Formula & System & Method & Remark & Result \\
\hline
P on the Mo site at the tetragonal MoSi2(110)‖β-Si3N4(0001) coincidence interface & 0.53 nm² of interface per solute atom, surface cell ratio 3:1, relative rotation 29.9°, residual Si3N4 strain 3.1% / 2.8% & PBEsol & not checked against measurements; an idealized interface, with no sites tried inside the Si3N4 & impurity segregation energy at the most favourable site with respect to a substitutional lattice site in bulk MoSi2 (negative = exothermic) -4.08 eV \\
W substituting for Si at the coincidence interface of tetragonal MoSi2(110) with Ti-terminated TiN(111) & one solute atom per 0.71 nm², matched at 4:9 surface cells, rotated by 0.1°, TiN strained by 0.9% and 0.6% & RPBE & not checked against measurements; an idealized interface, with no sites tried inside the TiN & impurity segregation energy at the most favourable site with respect to a substitutional lattice site in bulk MoSi2 (negative = exothermic) -1.86 eV \\
tetragonal MoSi2(110) ∥ α-quartz SiO2(0001) (O-terminated) coincidence interface with Cl on an Si site & solute on the most open Si site, one per 1.59 nm², 9:7 cell match, 19° rotation, SiO2 strain 4.4% and 4% & r2SCAN & not checked against measurements; an idealized interface, with no sites tried inside the SiO2; the partner has distorted; the solute relaxes over 1 Å off that site & E_seg vs. substitutional solute in bulk MoSi2 (E_seg < 0: segregation favored) -3.83 eV \\